Calculated properties

As for Si in plane 2 (site 4, with 3 Ti and 3 Si as neighbours) at a contact of amorphous Ti0.50Si0.50 on Si, sample 17 / r2SCAN (VASP, relaxed) / energy of segregation from the bulk -0.683 eV / change in n-type Schottky barrier height -0.195 eV / volume change on adding the dopant 3.34 Å^3
Be migration along O-Ge-O (Ge substituting for Si⁴⁺) at the Si(110)/SiO2 interface under +1.9% strain (model B, around site 8, Si-O-Si angles 129° and 139°) / r2SCAN (CP2K, relaxed) / energy change ΔE of the diffusion jump 0.053 eV / hopping barrier 0.937 eV